amorphous oxide of In and Ga in the atomic ratio 1:1, O atom (of a hydroxyl; neighbours Ga at 1.88 Å (which has 4 O), In at 2.12 Å (6 O); H at 0.994 Å; 0.99 Å from the defect) at interstitial H (charge +1; as a hydroxyl; nearest metals Ga at 2.5 Å, In at 2.7 Å, In at 2.7 Å, Ga at 2.8 Å and In at 3.1 Å), 1 eV broadening applied, energy calibrant: measured ZnO peak | r2SCAN with half a core hole (remark: not checked against measurements; a learned potential made the glass) | O K-edge absorption cross section at the 1st of 3 peaks: 0.53 Mb | σ_peak (O K-edge, 2nd of 3 peaks): 1.56 Mb | peak absorption cross section σ_peak at the oxygen K edge (3rd peak out of 3): 0.54 Mb
amorphous indium gallium zinc oxide with an atomic ratio of In:Ga:Zn = 1:1:2, O atom (neighbours Zn at 1.88 Å (which has 3 O), Zn at 1.93 Å (5 O), Zn at 1.94 Å (4 O); 3.32 Å from the defect) at an O vacancy (charge 0; the missing O was bonded to 2 In and 2 Zn; nearest metals Zn at 1.7 Å, In at 2.0 Å, In at 2.1 Å, Zn at 2.4 Å and In at 3.2 Å), 1 eV broadening applied, energy calibrant: measured ZnO peak | LAK with a full core hole on r2SCAN geometries (remark: not checked against measurements; a learned potential made the glass) | O K-edge absorption cross section at the 1st of 3 peaks: 0.86 Mb | σ_peak (O K-edge, 2nd of 3 peaks): 0.74 Mb | peak absorption cross section σ_peak at the oxygen K edge (3rd peak out of 3): 0.51 Mb
amorphous oxide of In and Ga in the atomic ratio 1:2, O atom (neighbours Ga at 1.79 Å (which has 4 O), In at 2.02 Å (5 O), In at 2.12 Å (6 O)), undefected host, quenched structure no. 3, broadening width 1 eV, energies corrected to reproduce the experimental peak in ZnO | LAK with a full core hole on r2SCAN geometries (remark: not checked against measurements; a learned potential made the glass) | O K-edge absorption cross section at the 1st of 3 peaks: 0.95 Mb | σ_peak (O K-edge, 2nd of 3 peaks): 0.68 Mb | peak absorption cross section σ_peak at the oxygen K edge (3rd peak out of 3): 0.88 Mb
amorphous In-Ga-Zn oxide (In:Ga:Zn = 1:3:2), O atom (neighbours Ga at 1.80 Å (which has 4 O), Ga at 1.86 Å (4 O), Zn at 2.05 Å (5 O); 3.01 Å from the defect) at an O vacancy (charge 0; the missing O was bonded to 1 In and 2 Ga; nearest metals Ga at 1.8 Å, In at 1.8 Å, Ga at 2.8 Å, Ga at 3.3 Å and Zn at 3.3 Å), 1 eV broadening, energy scale calibrated to ZnO's measured peak | r2SCAN with half a core hole (remark: not checked against measurements; a learned potential made the glass) | O K-edge absorption cross section at the 1st of 4 peaks: 1.01 Mb | σ_peak (O K-edge, 2nd of 4 peaks): 0.74 Mb | peak absorption cross section σ_peak at the oxygen K edge (3rd peak out of 4): 0.99 Mb | O K-edge NEXAFS peak height (absolute cross section, 4th of 4 peaks): 0.57 Mb
amorphous oxide of In and Ga in the atomic ratio 1:5, O atom (of a hydroxyl; neighbours Ga at 1.88 Å (which has 4 O), In at 2.14 Å (6 O); H at 0.973 Å; 0.97 Å from the defect) at interstitial H (charge +1; as a hydroxyl; nearest metals Ga at 2.4 Å, Ga at 2.6 Å, In at 2.7 Å, Ga at 2.9 Å and Ga at 3.6 Å), 1 eV broadening applied, energy calibrant: measured ZnO peak | r2SCAN with a full core hole (remark: not checked against measurements; a learned potential made the glass) | O K-edge absorption cross section at the 1st of 2 peaks: 1.80 Mb | σ_peak (O K-edge, 2nd of 2 peaks): 0.90 Mb
amorphous oxide of Ga and Zn in the atomic ratio 5:1, O atom (neighbours Ga at 1.80 Å (which has 4 O), Ga at 1.84 Å (3 O); 2.34 Å from the defect) at an O vacancy (charge 0; the missing O was bonded to 3 Ga; nearest metals Ga at 1.2 Å, Ga at 1.7 Å, Ga at 2.6 Å, Ga at 3.1 Å and Ga at 3.1 Å), 1 eV broadening applied, energy calibrant: measured ZnO peak | LAK with a full core hole on r2SCAN geometries (remark: not checked against measurements; a learned potential made the glass; includes a lasting rearrangement of the glass) | O K-edge absorption cross section at the 1st of 4 peaks: 0.84 Mb | σ_peak (O K-edge, 2nd of 4 peaks): 0.95 Mb | peak absorption cross section σ_peak at the oxygen K edge (3rd peak out of 4): 0.45 Mb | O K-edge NEXAFS peak height (absolute cross section, 4th of 4 peaks): 0.41 Mb
amorphous oxide of Ga and Zn in the atomic ratio 1:5, mean spectrum of 8 random O atoms, undefected host, quenched structure no. 4, broadening width 1 eV, energies corrected to reproduce the experimental peak in ZnO | LAK with a full core hole on r2SCAN geometries (remark: not checked against measurements; a learned potential made the glass) | σ_abs at the only O K-edge peak: 1.05 Mb
InGaZnO4 in a low-density amorphous state at 4.75 g/cm³, O atom (neighbours In at 2.08 Å (which has 5 O), In at 2.16 Å (6 O), In at 2.17 Å (5 O)), undefected host, quenched structure no. 5, broadening width 1 eV, energies corrected to reproduce the experimental peak in ZnO | r2SCAN with a full core hole (remark: not checked against measurements; a learned potential made the glass) | O K-edge absorption cross section at the 1st of 3 peaks: 0.96 Mb | σ_peak (O K-edge, 2nd of 3 peaks): 0.52 Mb | peak absorption cross section σ_peak at the oxygen K edge (3rd peak out of 3): 0.68 Mb
amorphous oxide of In and Zn in the atomic ratio 2:1, O atom (neighbours Zn at 2.07 Å (which has 4 O), Zn at 2.07 Å (4 O), In at 2.10 Å (5 O), In at 2.11 Å (6 O)), undefected host, quenched structure no. 2, broadening width 1 eV, energies corrected to reproduce the experimental peak in ZnO | r2SCAN with a full core hole (remark: not checked against measurements; a learned potential made the glass) | O K-edge absorption cross section at the 1st of 4 peaks: 0.76 Mb | σ_peak (O K-edge, 2nd of 4 peaks): 0.72 Mb | peak absorption cross section σ_peak at the oxygen K edge (3rd peak out of 4): 0.75 Mb | O K-edge NEXAFS peak height (absolute cross section, 4th of 4 peaks): 0.47 Mb
amorphous In-Ga-Zn oxide (In:Ga:Zn = 5:1:3), O atom (neighbours Zn at 1.97 Å (which has 5 O), In at 2.12 Å (5 O), In at 2.14 Å (5 O), Zn at 2.27 Å (5 O)), defect-free, quenched sample 6, 1 eV broadening, energy scale calibrated to ZnO's measured peak | r2SCAN with a full core hole (remark: not checked against measurements; a learned potential made the glass) | O K-edge absorption cross section at the 1st of 3 peaks: 0.88 Mb | σ_peak (O K-edge, 2nd of 3 peaks): 0.67 Mb | peak absorption cross section σ_peak at the oxygen K edge (3rd peak out of 3): 0.81 Mb
amorphous oxide of In and Ga in the atomic ratio 2:1, O atom (neighbours In at 2.11 Å (which has 6 O), In at 2.13 Å (5 O), In at 2.23 Å (5 O), In at 2.25 Å (6 O)), undefected host, quenched structure no. 5, broadening width 1 eV, energies corrected to reproduce the experimental peak in ZnO | r2SCAN with half a core hole (remark: not checked against measurements; a learned potential made the glass) | O K-edge absorption cross section at the 1st of 2 peaks: 1.19 Mb | σ_peak (O K-edge, 2nd of 2 peaks): 0.92 Mb
amorphous oxide of In and Zn in the atomic ratio 1:5, O atom (of a hydroxyl; neighbours Zn at 1.94 Å (which has 4 O), Zn at 1.97 Å (4 O), Zn at 2.40 Å (4 O); H at 1.014 Å; 1.01 Å from the defect) at interstitial H (charge +1; as a hydroxyl; nearest metals Zn at 2.3 Å, Zn at 2.4 Å, Zn at 2.5 Å, Zn at 2.6 Å and Zn at 3.1 Å), 1 eV broadening applied, energy calibrant: measured ZnO peak | LAK with a full core hole on r2SCAN geometries (remark: not checked against measurements; a learned potential made the glass) | O K-edge absorption cross section at the 1st of 2 peaks: 0.88 Mb | σ_peak (O K-edge, 2nd of 2 peaks): 1.47 Mb
amorphous oxide of Ga and Zn in the atomic ratio 2:1, O atom (neighbours Ga at 1.82 Å (which has 4 O), Ga at 1.95 Å (5 O), Zn at 1.98 Å (4 O)), undefected host, quenched structure no. 4, broadening width 1 eV, energies corrected to reproduce the experimental peak in ZnO | r2SCAN with a full core hole (remark: not checked against measurements; a learned potential made the glass) | O K-edge absorption cross section at the 1st of 2 peaks: 1.04 Mb | σ_peak (O K-edge, 2nd of 2 peaks): 0.80 Mb
amorphous In-Ga-Zn oxide (In:Ga:Zn = 2:3:1), O atom (of a hydroxyl; neighbours Ga at 2.03 Å (which has 5 O), Ga at 2.05 Å (6 O), Ga at 2.28 Å (6 O); H at 0.978 Å; 0.98 Å from the defect) at interstitial H (charge +1; as a hydroxyl; nearest metals Ga at 2.4 Å, Ga at 2.5 Å, In at 2.7 Å, Ga at 2.9 Å and Ga at 3.0 Å), 1 eV broadening, energy scale calibrated to ZnO's measured peak | r2SCAN with half a core hole (remark: not checked against measurements; a learned potential made the glass) | O K-edge absorption cross section at the 1st of 2 peaks: 1.17 Mb | σ_peak (O K-edge, 2nd of 2 peaks): 1.58 Mb
amorphous oxide of In and Zn in the atomic ratio 1:3, O atom (neighbours Zn at 1.92 Å (which has 4 O), Zn at 1.94 Å (4 O), Zn at 1.95 Å (4 O), Zn at 2.19 Å (4 O)), undefected host, quenched structure no. 6, broadening width 1 eV, energies corrected to reproduce the experimental peak in ZnO | LAK with a full core hole on r2SCAN geometries (remark: not checked against measurements; a learned potential made the glass) | O K-edge absorption cross section at the 1st of 4 peaks: 0.95 Mb | σ_peak (O K-edge, 2nd of 4 peaks): 0.95 Mb | peak absorption cross section σ_peak at the oxygen K edge (3rd peak out of 4): 0.52 Mb | O K-edge NEXAFS peak height (absolute cross section, 4th of 4 peaks): 0.48 Mb
amorphous indium gallium zinc oxide with an atomic ratio of In:Ga:Zn = 1:1:4, O atom (neighbours Ga at 1.86 Å (which has 4 O), Zn at 2.07 Å (5 O), Zn at 2.09 Å (4 O), In at 2.25 Å (5 O)), undefected host, quenched structure no. 5, broadening width 1 eV, energies corrected to reproduce the experimental peak in ZnO | r2SCAN with half a core hole (remark: not checked against measurements; a learned potential made the glass) | O K-edge absorption cross section at the 1st of 4 peaks: 1.02 Mb | σ_peak (O K-edge, 2nd of 4 peaks): 0.90 Mb | peak absorption cross section σ_peak at the oxygen K edge (3rd peak out of 4): 0.85 Mb | O K-edge NEXAFS peak height (absolute cross section, 4th of 4 peaks): 0.44 Mb
amorphous oxide of Ga and Zn in the atomic ratio 1:1, O atom (neighbours Ga at 1.85 Å (which has 4 O), Ga at 1.96 Å (5 O), Zn at 2.01 Å (4 O), Ga at 2.18 Å (5 O)), undefected host, quenched structure no. 5, broadening width 1 eV, energies corrected to reproduce the experimental peak in ZnO | LAK with a full core hole on r2SCAN geometries (remark: not checked against measurements; a learned potential made the glass) | O K-edge absorption cross section at the 1st of 2 peaks: 1.01 Mb | σ_peak (O K-edge, 2nd of 2 peaks): 1.00 Mb
amorphous In-Ga-Zn oxide (In:Ga:Zn = 2:1:1), O atom (neighbours Zn at 2.09 Å (which has 4 O), In at 2.11 Å (5 O), Zn at 2.27 Å (5 O), In at 2.28 Å (6 O)), defect-free, quenched sample 5, 1 eV broadening, energy scale calibrated to ZnO's measured peak | r2SCAN with half a core hole (remark: not checked against measurements; a learned potential made the glass) | O K-edge absorption cross section at the 1st of 2 peaks: 1.11 Mb | σ_peak (O K-edge, 2nd of 2 peaks): 0.87 Mb
amorphous indium gallium zinc oxide with an atomic ratio of In:Ga:Zn = 1:4:1, O atom (neighbours Ga at 1.84 Å (which has 4 O), Zn at 1.92 Å (4 O), In at 2.26 Å (5 O)), undefected host, quenched structure no. 5, broadening width 1 eV, energies corrected to reproduce the experimental peak in ZnO | LAK with a full core hole on r2SCAN geometries (remark: not checked against measurements; a learned potential made the glass) | O K-edge absorption cross section at the 1st of 4 peaks: 0.98 Mb | σ_peak (O K-edge, 2nd of 4 peaks): 0.97 Mb | peak absorption cross section σ_peak at the oxygen K edge (3rd peak out of 4): 0.71 Mb | O K-edge NEXAFS peak height (absolute cross section, 4th of 4 peaks): 0.46 Mb
amorphous oxide of In and Zn in the atomic ratio 5:1, mean spectrum of 8 random O atoms, undefected host, quenched structure no. 1, broadening width 1 eV, energies corrected to reproduce the experimental peak in ZnO | r2SCAN with half a core hole (remark: not checked against measurements; a learned potential made the glass) | O K-edge absorption cross section at the 1st of 2 peaks: 1.07 Mb | σ_peak (O K-edge, 2nd of 2 peaks): 0.89 Mb
amorphous indium gallium zinc oxide with an atomic ratio of In:Ga:Zn = 3:2:1, O atom (of a hydroxyl; neighbours In at 2.26 Å (which has 6 O), In at 2.28 Å (7 O), In at 2.39 Å (6 O), In at 2.54 Å (6 O); H at 0.981 Å; 0.98 Å from the defect) at interstitial H (charge +1; as a hydroxyl; nearest metals In at 2.6 Å, In at 2.7 Å, In at 2.7 Å, Ga at 2.8 Å and In at 3.0 Å), 1 eV broadening applied, energy calibrant: measured ZnO peak | r2SCAN with half a core hole (remark: not checked against measurements; a learned potential made the glass) | O K-edge absorption cross section at the 1st of 3 peaks: 0.87 Mb | σ_peak (O K-edge, 2nd of 3 peaks): 0.90 Mb | peak absorption cross section σ_peak at the oxygen K edge (3rd peak out of 3): 1.38 Mb
amorphous indium gallium zinc oxide with an atomic ratio of In:Ga:Zn = 1:3:6, O atom (neighbours Zn at 1.85 Å (which has 3 O), Ga at 1.96 Å (5 O), Zn at 1.98 Å (4 O), Zn at 2.10 Å (4 O); 3.27 Å from the defect) at an O vacancy (charge 0; the missing O was bonded to 4 Zn; nearest metals Zn at 1.6 Å, Zn at 1.8 Å, Zn at 1.9 Å, Zn at 2.6 Å and Ga at 3.5 Å), 1 eV broadening applied, energy calibrant: measured ZnO peak | LAK with a full core hole on r2SCAN geometries (remark: not checked against measurements; a learned potential made the glass) | O K-edge absorption cross section at the 1st of 3 peaks: 0.77 Mb | σ_peak (O K-edge, 2nd of 3 peaks): 0.86 Mb | peak absorption cross section σ_peak at the oxygen K edge (3rd peak out of 3): 0.57 Mb
amorphous oxide of In and Ga in the atomic ratio 3:1, O atom (neighbours Ga at 1.93 Å (which has 4 O), In at 2.20 Å (5 O), In at 2.37 Å (5 O), In at 2.42 Å (6 O); 3.18 Å from the defect) at an O vacancy (charge 0; the missing O was bonded to 2 In and 2 Ga; nearest metals Ga at 1.7 Å, In at 2.3 Å, Ga at 2.4 Å, In at 2.5 Å and Ga at 3.5 Å), 1 eV broadening applied, energy calibrant: measured ZnO peak | r2SCAN with a full core hole (remark: not checked against measurements; a learned potential made the glass; the structure isn't a minimum in HSE06; it may ionize in a larger cell) | O K-edge absorption cross section at the 1st of 2 peaks: 1.55 Mb | σ_peak (O K-edge, 2nd of 2 peaks): 0.70 Mb
amorphous oxide of In and Zn in the atomic ratio 1:1, O atom (neighbours Zn at 1.93 Å (which has 4 O), Zn at 2.04 Å (4 O), In at 2.21 Å (5 O), In at 2.47 Å (6 O); 2.46 Å from the defect) at an O vacancy (charge 0; the missing O was bonded to 2 In and 2 Zn; nearest metals Zn at 1.7 Å, In at 1.8 Å, In at 2.1 Å, Zn at 2.3 Å and Zn at 3.0 Å), 1 eV broadening applied, energy calibrant: measured ZnO peak | LAK with a full core hole on r2SCAN geometries (remark: not checked against measurements; a learned potential made the glass) | O K-edge absorption cross section at the 1st of 2 peaks: 1.09 Mb | σ_peak (O K-edge, 2nd of 2 peaks): 0.57 Mb